Relaxed structures from a DFT study of these cases:
- N on O's site with added F near the interface of amorphous SiO2 on amorphous InGaZnO4 (model 2)
- N on O's site near the interface of amorphous SiO2 on amorphous InGaZnO4 (model 2)

They can include metastable forms and reference structures, such as a clean host or a free molecule. Learned potentials proposed many of the starting structures, and made any amorphous part.

A periodic cell (Ga20In20NO149Si35Zn20, charge +2, net moment 1 μB), relaxed in r2SCAN:
245
Lattice="11 0 0 0 11 0 0 0 26.7144" pbc="T T T"
In 10.957 9.222 0.038
O 7.036 1.667 0.095
O 1.378 7.13 0.121
Zn 8.993 1.306 0.195
In 8.388 6.067 0.154
Zn 10.672 3.612 0.544
O 7.223 4.175 0.559
O 6.579 7.124 0.689
Zn 5.865 0.371 0.775
O 6.754 9.689 0.787
Ga 2.501 10.727 0.992
O 9.681 10.689 1.016
Zn 2.944 7.925 1.177
O 9.724 7.877 1.169
O 4.195 0.33 1.597
Zn 2.31 2.715 1.601
O 3.913 6.389 1.715
Zn 0.043 6.496 1.7
O 1.457 9.301 1.72
O 9.563 2.564 1.816
O 0.952 4.354 1.919
O 1.571 1.014 2.061
O 9.128 5.5 2.151
In 8.429 9.351 2.182
Zn 10.537 0.825 2.412
In 7.891 3.628 2.558
In 5.694 6.779 2.598
O 3.509 3.486 2.788
In 2.774 5.389 3.138
O 3.629 8.811 3.221
Ga 4.559 10.378 3.185
O 6.678 2.126 3.315
O 1.193 6.917 3.277
O 7.47 7.75 3.372
O 6.359 10.314 3.488
In 10.99 3.671 3.649
Ga 1.751 8.725 3.564
Zn 4.808 2.443 3.688
O 6.761 5.219 3.663
O 8.915 10.814 3.664
Ga 8.576 6.162 3.865
Zn 1.904 0.908 4.147
O 0.135 1.72 4.154
O 3.853 0.689 4.281
Ga 7.354 0.757 4.393
O 9.16 4.204 4.434
O 4.318 6.253 4.569
O 0.979 10.09 4.583
Zn 6.797 8.905 4.81
O 1.61 4.619 4.918
Zn 10.162 0.273 5.127
O 9.655 6.907 5.114
Ga 5.737 5.068 5.289
O 4.617 3.541 5.353
O 2.034 8.007 5.549
In 0.571 6.474 5.564
O 8.652 1.414 5.773
Ga 3.866 7.623 5.759
Ga 2.858 3.576 5.932
O 5.006 9.07 5.856
O 6.256 0.746 5.99
O 2.34 1.813 6.109
In 4.226 0.196 6.303
O 7.874 9.269 6.33
In 8.963 3.371 6.383
O 6.353 6.546 6.357
O 6.91 4.046 6.495
Ga 1.108 9.583 6.472
O 0.035 0.087 6.881
Zn 6.043 2.45 7.066
O 10.902 3.157 7.202
Zn 7.954 0.289 7.252
Ga 0.914 1.627 7.317
Zn 6.303 8.356 7.321
O 2.694 10.124 7.286
O 10.868 8.419 7.523
Ga 7.288 5.632 7.643
O 1.128 6.14 7.627
O 3.868 7.159 7.606
O 3.208 4.104 7.665
Ga 9.005 8.644 7.653
O 9.01 4.944 7.866
O 4.724 1.374 8.041
Ga 2.844 5.779 8.244
Zn 10.942 4.72 8.308
O 7.889 7.363 8.564
O 7.443 1.851 8.655
In 3.65 9.025 8.745
O 8.529 10.112 8.667
Zn 3.493 2.533 8.917
O 1.688 1.814 8.998
O 5.699 9.285 8.959
Ga 0.47 7.507 9.127
O 6.887 4.926 9.358
In 5.959 0.51 9.643
O 10.536 6.024 9.763
O 2.196 8.045 9.842
Ga 8.729 5.469 9.879
O 9.991 1.22 10.011
O 2.485 5.604 10.062
Ga 8.47 2.236 10.162
Zn 9.589 10.322 10.218
O 3.281 10.379 10.436
Ga 0.676 1.688 10.488
O 4.225 3.54 10.462
Ga 5.521 4.891 10.548
In 6.812 8.219 10.507
O 10.834 8.772 10.472
O 5.058 6.708 10.654
N 3.915 0.599 10.788
O 9.133 3.854 10.802
Ga 2.641 4.167 11.192
Ga 3.302 6.93 11.224
O 8.157 6.632 11.307
O 8.482 9.363 11.541
In 1.554 9.534 11.479
O 7.425 1.517 11.588
O 1.172 3.164 11.581
O 0.912 0.508 11.858
O 3.945 0.707 12.071
Zn 10.501 4.284 12.175
In 9.876 7.806 12.212
O 5.882 9.176 12.192
O 6.111 4.477 12.278
O 2.936 8.226 12.478
O 3.109 5.329 12.591
O 0.034 6.071 12.653
In 7.303 10.648 12.723
Zn 7.243 2.891 12.904
In 7.395 5.921 13.127
O 0.371 8.997 13.277
In 4.213 9.774 13.288
In 1.328 1.671 13.539
O 8.553 4.26 13.738
In 4.545 4.4 13.841
Zn 1.505 6.198 13.756
O 10.795 3.097 13.972
O 8.623 7.354 13.967
O 2.362 10.674 13.992
O 8.63 0.291 14.132
O 5.683 0.012 14.195
O 5.818 2.683 14.245
O 5.645 6.22 14.305
O 2.78 2.993 14.371
Si 1.081 9.796 14.496
Si 9.633 3.764 14.898
O 0.099 0.014 15.011
Si 5.621 1.318 15.143
O 2.414 6.336 15.347
O 4.174 8.274 15.327
Si 9.494 10.747 15.347
Si 5.49 7.301 15.529
Si 8.371 7.916 15.471
O 6.777 8.273 15.564
O 9.359 9.159 15.632
O 1.544 8.828 15.684
O 8.767 2.802 15.836
O 4.188 1.407 15.913
Si 3.285 2.734 15.904
O 10.218 4.929 15.894
Si 2.707 7.756 16.014
O 4.255 4.072 16.14
O 6.705 1.239 16.316
O 8.616 6.819 16.61
O 9.15 0.433 16.765
Si 8.154 1.687 16.825
O 5.317 6.394 16.854
O 2.105 2.602 16.952
Si 9.632 5.714 17.215
Si 4.961 4.912 17.391
O 2.92 7.796 17.598
O 6.287 4.153 17.864
O 10.727 6.451 18.142
O 0.428 1.111 18.244
O 8.813 4.747 18.194
O 8.025 2.261 18.317
Si 1.692 2.119 18.44
O 3.877 4.966 18.565
Si 7.637 3.778 18.7
O 2.895 1.33 19.213
O 1.256 3.446 19.232
Si 2.782 8.16 19.164
O 9.887 10.006 19.274
Si 10.808 0.327 19.522
O 3.209 9.688 19.452
Si 0.024 6.85 19.702
O 1.281 7.856 19.66
O 3.751 7.186 19.998
Si 3.933 5.593 20.075
Si 2.694 0.03 20.198
O 7.462 3.889 20.286
O 9.928 1.385 20.387
O 1.103 10.902 20.42
O 0.291 5.486 20.548
O 9.851 7.682 20.458
Si 1.312 4.231 20.642
Si 9.38 9.218 20.632
O 5.378 5.377 20.688
O 2.79 4.834 20.916
O 7.789 9.233 20.975
Si 6.51 4.523 21.426
O 3.402 0.245 21.632
Si 9.415 0.818 21.818
O 1.014 3.135 21.795
O 9.929 10.229 21.842
O 7.796 0.729 21.901
O 5.784 3.318 22.223
O 5.654 10.08 22.178
Si 7.25 10.203 22.184
O 7.304 5.531 22.368
Si 4.405 10.855 22.836
O 10.028 1.786 22.954
Si 0.467 2.508 23.167
O 8.771 7.546 23.352
O 9.621 5.148 23.457
O 4.989 1.173 23.582
Si 5.321 2.751 23.639
Si 8.246 6.017 23.574
O 7.829 9.901 23.677
O 1.37 1.406 23.972
O 3.702 9.922 23.968
O 3.93 3.448 24.166
O 0.503 3.679 24.278
O 0.908 6.215 24.415
Si 8.831 8.816 24.352
Si 10.767 5.076 24.559
O 6.486 3.094 24.729
O 10.277 9.302 24.826
O 3.169 7.46 24.878
O 7.573 5.813 24.999
Si 3.937 8.862 25.166
O 5.532 8.586 25.305
Si 2.067 6.459 25.512
Si 1.153 1.414 25.585
Si 3.47 3.608 25.698
O 8.096 8.355 25.753
O 2.776 5.038 25.938
O 10.731 1.964 26.146
O 10.216 5.099 26.114
O 2.358 2.46 26.224
O 1.427 10.942 26.185
Si 6.398 3.133 26.349
Si 6.645 8.447 26.449
O 4.773 3.279 26.646
O 3.498 9.355 26.648

A periodic cell (FGa20In20NO149Si35Zn20, charge +4), relaxed in r2SCAN:
246
Lattice="11 0 0 0 11 0 0 0 26.7144" pbc="T T T"
O 1.424 7.177 0.032
Zn 8.997 1.264 0.108
O 7.079 1.654 0.121
In 8.352 6.045 0.083
Zn 10.635 3.657 0.451
O 7.191 4.176 0.528
O 6.62 7.197 0.694
O 6.884 9.767 0.892
O 9.809 10.726 1.03
Ga 2.639 10.755 0.994
Zn 2.913 7.938 1.113
O 9.904 7.889 1.134
Zn 6.104 0.524 1.32
Zn 2.381 2.865 1.513
Zn 0.125 6.439 1.619
O 4.314 0.085 1.755
O 9.581 2.611 1.78
O 0.943 4.43 1.844
O 3.944 6.566 1.822
O 1.603 9.341 1.804
O 1.737 1.117 1.999
Zn 10.781 0.973 2.132
O 9.11 5.467 2.07
In 8.619 9.287 2.058
In 7.825 3.572 2.49
In 5.781 6.837 2.605
O 3.569 3.603 2.724
O 6.609 1.91 3.081
In 2.828 5.471 3.207
O 1.18 6.935 3.305
O 7.606 7.713 3.289
Ga 4.496 10.304 3.434
In 10.943 3.705 3.52
Ga 1.612 8.763 3.641
Zn 4.767 2.455 3.718
O 6.734 5.207 3.661
Ga 8.588 6.088 3.785
O 3.496 8.826 3.82
O 6.242 10.132 3.818
O 8.725 10.497 3.829
O 0.109 1.737 3.997
Zn 1.853 0.926 4.106
O 3.741 0.76 4.296
O 9.12 4.179 4.359
Ga 7.173 0.685 4.478
O 4.319 6.377 4.618
O 0.822 10.153 4.641
Zn 7.67 8.938 4.748
Zn 10.113 0.328 4.916
O 1.529 4.634 4.884
O 9.602 6.907 5.048
O 4.521 3.675 5.252
Ga 5.677 5.171 5.315
In 0.489 6.462 5.583
Ga 3.713 7.867 5.615
O 8.561 1.421 5.694
O 1.803 8.077 5.701
O 5.971 1.056 5.844
Ga 2.804 3.649 5.903
O 2.273 1.89 6.138
In 8.881 3.424 6.315
In 4.043 0.401 6.372
O 6.396 6.635 6.383
O 4.66 9.304 6.36
O 6.824 4.098 6.499
O 7.902 9.317 6.542
Ga 0.905 9.639 6.577
O 10.772 0.204 6.894
Zn 6.133 2.447 7.149
O 10.765 3.1 7.194
Zn 6.219 8.468 7.166
Zn 8.757 0.455 7.415
Ga 0.882 1.635 7.37
O 2.416 10.383 7.368
O 3.783 7.165 7.495
O 3.228 4.175 7.612
O 1.028 6.108 7.632
Ga 7.244 5.657 7.666
O 10.729 8.478 7.684
O 8.969 4.99 7.791
Ga 8.895 8.657 7.944
O 4.813 1.36 8.205
Ga 2.785 5.831 8.198
Zn 10.876 4.64 8.32
In 3.614 9.061 8.484
O 7.631 1.839 8.57
Zn 3.525 2.641 8.84
O 7.896 7.316 8.777
O 8.405 10.225 8.901
O 1.659 2.108 8.988
O 5.708 9.28 9.017
Ga 0.437 7.432 9.178
O 6.844 4.887 9.347
In 6.327 0.307 9.382
F 0.858 10.648 9.608
O 2.212 8.113 9.746
O 10.512 5.898 9.781
Ga 8.675 5.499 9.904
O 2.433 5.647 10.028
Ga 8.49 2.237 10.202
O 9.968 1.207 10.287
Zn 9.686 10.262 10.387
O 3.491 10.49 10.351
Ga 0.768 1.509 10.469
O 4.138 3.549 10.459
Ga 5.476 4.85 10.547
In 6.747 8.112 10.601
O 10.744 8.532 10.58
O 5.041 6.67 10.651
N 4.434 0.222 10.8
O 8.998 3.862 10.855
Ga 2.533 4.19 11.161
Ga 3.276 6.949 11.164
O 7.239 1.341 11.367
O 8.102 6.57 11.386
In 1.514 9.527 11.373
O 1.121 3.132 11.557
O 8.445 9.307 11.62
O 4.295 0.707 11.903
O 1.16 0.526 11.961
Zn 10.486 4.197 12.131
O 5.813 9.194 12.187
O 6.062 4.385 12.255
In 9.854 7.719 12.325
O 2.96 8.296 12.353
O 3.066 5.322 12.567
O 10.989 5.964 12.696
Zn 7.133 2.748 12.797
In 7.282 10.578 12.793
In 7.388 5.763 13.169
O 0.385 8.999 13.22
In 4.223 9.563 13.51
In 1.272 1.685 13.624
O 8.476 4.083 13.721
In 4.488 4.341 13.815
Zn 1.423 6.002 13.831
O 8.659 0.446 14.034
O 10.804 3.127 14.007
O 8.606 7.194 14.019
O 2.451 10.591 14.052
O 5.762 2.58 14.178
O 5.675 10.928 14.246
O 5.615 6.137 14.29
O 2.788 2.956 14.38
Si 1.11 9.755 14.457
O 0.122 0.005 14.937
Si 9.597 3.75 14.903
Si 5.61 1.27 15.161
Si 9.491 10.798 15.244
O 4.139 8.168 15.301
O 2.393 6.232 15.366
O 9.265 9.205 15.388
Si 5.477 7.205 15.526
Si 8.339 7.905 15.456
O 6.731 8.22 15.506
O 1.488 8.726 15.632
O 10.117 5.007 15.822
O 4.184 1.362 15.936
Si 3.29 2.696 15.923
O 8.828 2.788 15.906
Si 2.646 7.666 16.018
O 4.274 4.022 16.13
O 6.725 1.246 16.299
O 9.15 0.387 16.701
O 8.644 6.949 16.694
Si 8.176 1.658 16.844
O 2.082 2.582 16.936
O 5.336 6.329 16.859
Si 9.609 5.747 17.208
Si 4.966 4.846 17.403
O 2.907 7.759 17.581
O 6.278 4.072 17.875
O 8.778 4.743 18.131
O 10.744 6.405 18.142
O 0.408 1.095 18.229
O 8.051 2.22 18.338
Si 1.675 2.098 18.433
O 3.866 4.925 18.554
Si 7.654 3.747 18.695
O 2.888 1.302 19.177
O 1.256 3.424 19.233
Si 2.781 8.136 19.155
O 9.867 9.995 19.27
O 3.222 9.662 19.415
Si 10.806 0.304 19.515
O 1.279 7.847 19.645
Si 0.031 6.829 19.701
O 3.748 7.155 19.977
Si 3.941 5.564 20.063
Si 2.698 0.001 20.162
O 7.518 3.903 20.278
O 9.953 1.374 20.392
O 9.855 7.662 20.45
O 1.109 10.862 20.388
Si 1.325 4.214 20.64
O 5.403 5.365 20.641
O 0.311 5.474 20.554
Si 9.382 9.198 20.631
O 2.811 4.801 20.917
O 7.794 9.205 20.99
Si 6.557 4.559 21.397
O 3.402 0.224 21.595
Si 9.423 0.802 21.812
O 1.018 3.13 21.803
O 9.935 10.212 21.84
O 7.803 0.718 21.882
O 5.855 3.359 22.218
O 5.661 10.068 22.165
Si 7.255 10.197 22.177
O 7.344 5.607 22.307
Si 4.412 10.862 22.796
O 10.027 1.765 22.963
Si 0.459 2.498 23.161
O 9.653 5.195 23.417
O 8.827 7.589 23.383
O 4.988 1.195 23.515
Si 8.275 6.064 23.53
Si 5.358 2.756 23.599
O 7.825 9.923 23.686
O 1.374 1.403 23.972
O 3.718 9.944 23.951
O 3.978 3.481 24.133
O 0.476 3.667 24.287
O 0.994 6.199 24.354
Si 8.853 8.872 24.361
Si 10.804 5.108 24.508
O 6.519 3.046 24.716
O 10.292 9.403 24.823
O 7.564 5.831 24.938
O 3.283 7.463 24.853
Si 3.99 8.903 25.146
Si 2.152 6.471 25.442
O 5.587 8.723 25.371
Si 1.185 1.423 25.578
Si 3.51 3.62 25.655
O 8.147 8.413 25.792
O 2.842 5.062 25.939
O 10.244 5.176 26.069
O 10.758 1.949 26.174
O 2.37 2.501 26.188
O 1.477 10.97 26.227
Si 6.405 3.084 26.324
Si 6.703 8.564 26.503
O 4.783 3.233 26.625
O 3.459 9.361 26.61
In 0.096 9.229 26.682

A periodic cell (FGa20In20NO149Si35Zn20, charge +4), relaxed in r2SCAN:
246
Lattice="11 0 0 0 11 0 0 0 26.7144" pbc="T T T"
O 1.423 7.183 0.038
Zn 8.985 1.257 0.091
O 7.084 1.675 0.098
In 8.341 6.069 0.097
Zn 10.656 3.665 0.449
O 7.194 4.198 0.527
O 6.623 7.227 0.718
O 6.869 9.798 0.911
Ga 2.639 10.748 0.999
O 9.794 10.727 1.028
Zn 2.911 7.923 1.127
O 9.893 7.887 1.142
Zn 6.101 0.577 1.335
Zn 2.454 2.844 1.554
Zn 0.123 6.434 1.61
O 4.309 0.104 1.757
O 9.581 2.647 1.796
O 3.927 6.534 1.826
O 1.59 9.338 1.8
O 0.97 4.432 1.857
O 1.72 1.117 1.993
Zn 10.767 0.998 2.101
O 9.099 5.473 2.106
In 8.607 9.285 2.059
In 7.805 3.589 2.49
In 5.759 6.839 2.617
O 3.582 3.565 2.832
O 6.601 1.913 3.042
In 2.812 5.449 3.222
O 1.163 6.934 3.314
O 7.582 7.721 3.305
Ga 4.465 10.313 3.428
In 10.904 3.716 3.494
Ga 1.589 8.763 3.626
O 6.717 5.209 3.677
Ga 8.568 6.098 3.813
O 3.473 8.827 3.813
O 8.682 10.503 3.82
Zn 4.779 2.436 3.909
O 6.194 10.143 3.882
O 0.068 1.747 4.001
Zn 1.798 0.933 4.083
O 3.654 0.725 4.3
O 9.117 4.191 4.402
Ga 7.143 0.706 4.455
O 4.323 6.412 4.604
O 0.765 10.14 4.62
Zn 7.631 8.95 4.757
Zn 10.064 0.337 4.897
O 1.48 4.652 4.907
O 9.569 6.935 5.077
Ga 5.662 5.202 5.331
O 4.455 3.761 5.376
In 0.464 6.479 5.573
Ga 3.692 7.882 5.607
O 5.821 1.265 5.666
O 8.5 1.412 5.702
O 1.789 8.087 5.706
Ga 2.725 3.693 5.973
O 2.239 1.915 6.153
In 8.884 3.408 6.343
In 3.983 0.424 6.366
O 6.392 6.65 6.388
O 4.609 9.334 6.385
O 6.836 4.114 6.498
O 7.823 9.376 6.55
Ga 0.863 9.639 6.531
O 10.718 0.199 6.883
Zn 6.12 2.46 7.14
Zn 6.163 8.456 7.192
O 10.749 3.084 7.303
Zn 8.731 0.424 7.422
Ga 0.854 1.602 7.369
O 2.331 10.411 7.376
O 3.797 7.153 7.498
O 1.022 6.171 7.642
O 10.648 8.517 7.633
O 3.014 4.156 7.732
Ga 7.239 5.659 7.667
O 8.98 5.013 7.8
Ga 8.823 8.668 7.924
O 4.817 1.336 8.183
Zn 10.89 4.709 8.312
Ga 2.766 5.883 8.272
O 7.607 1.814 8.506
In 3.58 9.079 8.461
O 7.83 7.322 8.749
Zn 3.493 2.587 8.846
O 8.327 10.2 8.936
O 1.707 1.79 9.003
O 5.657 9.254 9.037
Ga 0.395 7.531 9.12
O 6.875 4.806 9.329
In 6.302 0.279 9.41
O 2.068 8.279 9.608
O 10.499 6.008 9.775
Ga 8.706 5.426 9.871
O 10.015 1.122 10.035
Ga 8.506 2.178 10.112
O 2.506 5.755 10.123
O 3.42 10.526 10.333
O 4.113 3.518 10.446
Ga 0.705 1.643 10.495
O 10.74 8.696 10.538
Zn 9.565 10.272 10.463
Ga 5.558 4.696 10.58
In 6.752 8.07 10.592
O 9.129 3.771 10.733
N 4.377 0.234 10.805
O 5.192 6.534 10.782
Ga 2.547 4.216 11.185
O 7.292 1.256 11.278
O 8.133 6.498 11.343
Ga 3.489 6.75 11.432
In 1.584 9.435 11.413
O 1.114 3.155 11.525
O 8.433 9.232 11.675
O 1.01 0.441 11.821
O 4.232 0.734 11.897
O 5.793 9.202 12.13
Zn 10.428 4.142 12.209
In 9.869 7.621 12.236
O 6.155 4.187 12.261
O 3.076 8.248 12.299
O 3.146 5.25 12.626
O 0.037 5.899 12.648
In 7.257 10.529 12.803
Zn 7.344 2.583 12.927
In 7.368 5.696 13.118
O 0.46 8.714 13.197
In 4.266 9.492 13.549
In 1.319 1.574 13.596
O 8.636 4.097 13.589
O 2.399 10.429 13.797
O 8.594 0.713 13.863
In 4.569 4.132 13.868
Zn 1.321 5.961 13.939
O 8.604 7.125 13.963
O 10.857 3.07 14.062
O 5.908 2.438 14.217
O 5.583 6.047 14.199
O 2.868 2.899 14.255
O 5.713 10.817 14.308
Si 1.085 9.641 14.365
O 0.006 10.862 14.61
Si 9.637 3.757 14.894
O 8.887 9.395 15.047
Si 9.417 10.92 15.025
Si 5.659 1.177 15.235
Si 8.295 7.934 15.338
O 4.107 8.057 15.254
O 2.244 6.248 15.466
Si 5.43 7.059 15.479
O 6.679 8.071 15.475
F 1.81 1.304 15.637
O 1.5 8.802 15.664
O 8.656 2.891 15.801
O 10.12 5.021 15.822
Si 3.109 2.47 15.881
O 4.231 1.287 15.954
O 4.25 3.89 16.034
Si 2.614 7.681 16.048
O 6.792 1.102 16.366
O 9.305 0.528 16.508
O 8.888 7.184 16.61
Si 8.222 1.697 16.798
O 5.313 6.171 16.791
O 2.355 2.911 17.232
Si 9.595 5.829 17.179
Si 4.868 4.691 17.337
O 2.964 7.844 17.582
O 6.161 3.904 17.882
O 8.538 4.925 17.971
O 10.72 6.326 18.214
O 0.489 1.216 18.262
O 8.182 2.302 18.279
Si 1.747 2.235 18.549
O 3.835 4.939 18.535
Si 7.602 3.784 18.628
Si 2.804 8.189 19.161
O 9.87 10.118 19.249
O 2.915 1.388 19.318
O 1.184 3.481 19.391
Si 10.844 0.407 19.514
O 3.233 9.713 19.454
O 1.285 7.889 19.591
Si 0.04 6.876 19.727
Si 3.958 5.591 20.027
O 3.762 7.187 19.965
Si 2.7 0.043 20.217
O 7.534 3.935 20.223
O 9.989 1.46 20.419
O 9.866 7.757 20.418
O 1.107 10.893 20.404
O 5.429 5.391 20.596
Si 9.394 9.292 20.599
Si 1.341 4.316 20.748
O 0.343 5.593 20.675
O 2.85 4.866 20.947
O 7.807 9.284 20.967
Si 6.57 4.574 21.356
O 3.381 0.223 21.667
Si 9.44 0.865 21.821
O 9.943 10.274 21.834
O 7.818 0.778 21.897
O 1.049 3.267 21.946
O 5.858 3.383 22.194
O 5.679 10.108 22.187
Si 7.274 10.251 22.176
O 7.361 5.598 22.298
Si 4.429 10.885 22.832
O 10.033 1.81 22.994
Si 0.454 2.548 23.233
O 8.803 7.603 23.386
O 5.008 1.227 23.535
O 9.647 5.211 23.46
Si 8.261 6.075 23.536
Si 5.367 2.792 23.584
O 7.847 9.958 23.684
O 1.376 1.436 24.009
O 3.74 9.974 23.997
O 3.982 3.503 24.134
O 0.429 3.671 24.41
O 0.993 6.205 24.367
Si 8.851 8.887 24.361
Si 10.79 5.136 24.555
O 6.525 3.096 24.704
O 10.301 9.393 24.822
O 7.549 5.859 24.949
O 3.283 7.475 24.861
Si 3.998 8.908 25.168
Si 2.156 6.479 25.448
O 5.595 8.725 25.38
Si 1.203 1.427 25.613
Si 3.517 3.63 25.659
O 8.147 8.451 25.805
O 2.844 5.07 25.946
O 10.241 5.226 26.123
O 10.778 1.929 26.24
O 2.391 2.504 26.219
O 1.495 10.959 26.227
Si 6.414 3.112 26.311
Si 6.703 8.593 26.519
O 4.793 3.253 26.629
O 3.478 9.347 26.642
In 0.091 9.226 26.684

A periodic cell (FGa20In20NO149Si35Zn20, charge +4), relaxed in r2SCAN:
246
Lattice="11 0 0 0 11 0 0 0 26.7144" pbc="T T T"
O 1.421 7.196 0.028
Zn 8.995 1.292 0.085
O 7.083 1.677 0.104
In 8.336 6.06 0.066
Zn 10.666 3.69 0.447
O 7.191 4.2 0.513
O 6.612 7.219 0.703
O 6.876 9.796 0.904
Ga 2.64 10.779 0.993
O 9.799 10.761 1.028
Zn 2.913 7.951 1.107
O 9.918 7.928 1.156
Zn 6.109 0.575 1.339
Zn 2.458 2.879 1.549
Zn 0.134 6.47 1.62
O 4.313 0.112 1.751
O 9.592 2.668 1.784
O 0.971 4.466 1.849
O 3.928 6.573 1.828
O 1.605 9.366 1.8
O 1.726 1.152 1.988
Zn 10.771 1.024 2.11
O 9.094 5.502 2.075
In 8.618 9.315 2.061
In 7.815 3.613 2.481
In 5.765 6.869 2.612
O 3.581 3.6 2.834
O 6.608 1.945 3.04
In 2.824 5.489 3.233
O 1.176 6.966 3.317
O 7.587 7.755 3.298
Ga 4.471 10.343 3.433
In 10.927 3.748 3.498
Ga 1.604 8.794 3.631
O 6.724 5.242 3.668
Ga 8.577 6.13 3.79
O 3.483 8.861 3.832
O 8.691 10.536 3.823
Zn 4.787 2.474 3.912
O 6.204 10.18 3.874
O 0.078 1.779 4.003
Zn 1.808 0.966 4.082
O 3.663 0.762 4.298
O 9.126 4.223 4.377
Ga 7.154 0.742 4.455
O 4.326 6.449 4.614
O 0.779 10.174 4.621
Zn 7.632 8.978 4.759
Zn 10.075 0.365 4.901
O 1.484 4.691 4.914
O 9.584 6.964 5.051
Ga 5.671 5.24 5.326
O 4.464 3.801 5.38
In 0.47 6.519 5.593
Ga 3.704 7.92 5.629
O 5.83 1.307 5.661
O 8.512 1.454 5.702
O 1.799 8.122 5.715
Ga 2.735 3.747 5.986
O 2.256 1.965 6.159
In 8.904 3.458 6.329
In 3.996 0.462 6.367
O 6.401 6.697 6.375
O 4.627 9.376 6.4
O 6.855 4.154 6.484
Ga 0.88 9.677 6.539
O 7.831 9.396 6.553
O 10.736 0.242 6.88
Zn 6.137 2.5 7.136
Zn 6.174 8.493 7.214
O 10.759 3.13 7.304
Zn 8.752 0.478 7.422
Ga 0.866 1.647 7.368
O 2.348 10.452 7.38
O 3.813 7.205 7.522
Ga 7.258 5.707 7.642
O 10.661 8.56 7.64
O 3.021 4.221 7.742
O 1.038 6.219 7.661
O 9.007 5.081 7.767
Ga 8.834 8.71 7.937
O 4.832 1.37 8.181
Zn 10.902 4.755 8.323
Ga 2.78 5.943 8.314
O 7.606 1.861 8.51
In 3.601 9.135 8.49
Zn 3.507 2.629 8.825
O 7.859 7.355 8.767
O 8.351 10.259 8.924
O 1.722 1.841 8.999
Ga 0.417 7.584 9.134
O 5.683 9.29 9.069
O 6.883 4.869 9.297
In 6.321 0.314 9.412
O 2.082 8.342 9.62
Ga 8.709 5.52 9.838
O 10.521 6.057 9.795
O 10.03 1.185 10.005
Ga 8.523 2.238 10.097
O 2.503 5.842 10.171
O 3.44 10.572 10.348
O 4.119 3.585 10.399
Zn 9.602 10.327 10.446
Ga 0.718 1.702 10.488
Ga 5.556 4.767 10.536
O 10.767 8.745 10.55
O 9.144 3.843 10.681
In 6.733 8.101 10.655
N 4.381 0.326 10.803
O 5.175 6.587 10.783
Ga 2.568 4.274 11.177
O 7.338 1.293 11.288
O 8.149 6.532 11.347
In 1.623 9.492 11.437
O 1.123 3.219 11.522
Ga 3.501 6.818 11.525
O 8.442 9.272 11.621
O 0.975 0.482 11.804
O 4.159 0.982 11.788
Zn 10.443 4.199 12.136
O 6.198 4.2 12.179
In 9.879 7.691 12.236
O 5.834 9.129 12.292
O 3.106 8.343 12.368
O 3.256 5.241 12.613
Zn 7.237 2.58 12.843
O 10.944 5.922 12.765
In 7.307 10.532 12.811
In 7.496 5.619 13.102
O 0.417 8.869 13.199
In 1.343 1.527 13.599
O 8.69 3.954 13.554
In 4.608 4.163 13.784
In 4.325 9.479 13.788
O 2.381 10.572 13.832
O 8.724 0.569 13.921
O 8.619 7.135 13.95
O 5.711 0.133 14.028
O 10.941 2.999 14.146
O 5.97 2.638 14.332
O 2.845 2.841 14.323
O 5.832 5.81 14.345
Zn 0.769 5.871 14.388
Si 1.143 9.666 14.408
Si 9.644 3.624 14.885
O 0.123 10.89 14.871
O 3.999 7.436 15.115
Si 9.486 10.825 15.137
Si 5.674 1.253 15.197
O 9.012 9.284 15.184
Si 8.248 7.889 15.338
O 6.622 8.067 15.397
Si 5.49 6.911 15.511
O 1.616 8.694 15.575
O 10.083 4.97 15.763
O 1.875 6.093 15.775
F 4.305 9.792 15.759
Si 3.281 2.672 15.902
O 8.708 2.79 15.853
O 4.268 1.42 15.972
O 4.184 4.044 16.122
Si 2.6 7.488 16.062
O 6.789 1.043 16.323
O 9.267 0.415 16.615
O 8.711 7.028 16.599
Si 8.204 1.602 16.83
O 2.06 2.518 16.898
O 5.519 6.154 16.923
Si 9.522 5.741 17.157
Si 4.94 4.732 17.436
O 3.041 7.743 17.57
O 6.13 3.793 17.946
O 8.542 4.764 17.948
O 0.397 1.081 18.24
O 10.631 6.294 18.169
O 8.126 2.183 18.32
Si 1.678 2.071 18.416
O 3.826 4.926 18.558
Si 7.591 3.676 18.661
Si 2.795 8.111 19.126
O 2.887 1.274 19.162
O 1.277 3.405 19.22
O 9.856 9.991 19.286
O 3.226 9.63 19.438
Si 10.81 0.29 19.529
O 1.251 7.827 19.491
Si 0.025 6.801 19.677
O 3.682 7.124 20.034
Si 3.935 5.542 20.071
O 7.547 3.902 20.245
Si 2.703 10.979 20.154
O 9.968 1.363 20.414
O 1.114 10.836 20.39
O 9.882 7.651 20.464
Si 1.353 4.187 20.633
O 5.426 5.362 20.592
O 0.371 5.474 20.551
Si 9.391 9.182 20.648
O 2.849 4.73 20.941
O 7.804 9.183 21.013
Si 6.578 4.566 21.362
O 3.406 0.227 21.587
Si 9.432 0.788 21.829
O 1.003 3.114 21.795
O 7.812 0.707 21.885
O 9.942 10.198 21.859
O 5.869 3.38 22.201
O 5.663 10.068 22.168
Si 7.257 10.189 22.183
O 7.361 5.619 22.273
Si 4.417 10.874 22.787
O 10.029 1.753 22.984
Si 0.457 2.502 23.165
O 9.651 5.204 23.41
O 8.832 7.598 23.392
O 4.996 1.215 23.491
Si 8.272 6.073 23.514
Si 5.361 2.775 23.579
O 7.817 9.926 23.701
O 1.384 1.424 23.984
O 3.723 9.973 23.957
O 3.979 3.494 24.123
O 0.474 3.683 24.281
O 0.991 6.217 24.349
Si 8.85 8.879 24.372
Si 10.802 5.125 24.5
O 6.516 3.067 24.703
O 10.286 9.418 24.833
O 7.551 5.839 24.918
O 3.28 7.488 24.85
Si 3.991 8.926 25.147
Si 2.149 6.493 25.435
O 5.587 8.745 25.38
Si 1.193 1.45 25.588
Si 3.512 3.642 25.645
O 8.145 8.419 25.807
O 2.845 5.085 25.925
O 10.238 5.198 26.062
O 10.765 1.976 26.184
O 2.377 2.526 26.202
O 1.478 10.992 26.23
Si 6.406 3.107 26.31
Si 6.698 8.59 26.517
O 4.784 3.261 26.622
O 3.458 9.379 26.613
In 0.096 9.258 26.688
